Compound & Space group & Case & Theory & Volume [Å³ per atom] \\
\hline
silver antimony diselenide (AgSbSe$_2$) & P4/mmm, tetragonal & +0.75% uniaxial strain along [110] & DFT-LDA & 23 \\
NiIn$_2$ & I4/mmm, tetragonal & - & GGA-PBEsol & 18 \\